DFT results

We ran rev-vdW-DF2 on the (010) orthorhombic PtNa2S2 surface in Immm, No. 71 (13.2 Å slab) and found that its ionization energy is 4.8 eV.

We ran DFT (PBEsol) on a neutral tantalum vacancy defect (next to 4 Ru and 4 Ta) in cubic RuTa3 in Fm-3m, No. 225 (supercell size: 32 atoms) and found that its density of states N(E) averaged over approximately E_F ± 0.4 eV is 0.767 states/eV per atom.

When neutral interstitial potassium in monoclinic KHBrI in Pm, No. 6 (vs. pure elements, 48 atoms/cell) is calculated with DFT (r2SCAN) (remark: doubtful: it includes the strain energy of another functional's geometry), the energy of formation is 0.4 eV.

When a neutral silicon vacancy defect (site 5 of 6) in rhombohedral GeSi5 in R3, No. 146 (supercell of 48 atoms, under silicon-rich conditions) is calculated with DFT-LDA (remark: doubtful: it includes the strain energy of another functional's geometry), the energy of formation is 3.3 eV.

We ran PET-OMAD-S (machine-learned potential) on monoclinic silver antimony disulfide in P2/c, No. 13 (remark: without LO-TO splitting) and found that its top zone-centre optical mode is 242 cm^-1.

When arsenic on the germanium site in hexagonal La2Cu2GeSn in P-6m2, No. 187 (sublattice concentration 1/4) is calculated with DFT (r2SCAN), the density of states N(E) averaged over approximately E_F ± 0.4 eV is 0.557 states/eV per atom.

When zirconium on the platinum site in orthorhombic platinum monosilicide (sublattice concentration 1/16) is calculated with r²SCAN+SOC (remark: doubtful: it includes the strain energy of another functional's geometry), the substitution energy E_sub is 0.7 eV.

When tetragonal Al4Ni5Sc in P4/mmm, No. 123 is calculated with hybrid DFT (HSE06), the computed electronic band gap is 0.0 eV.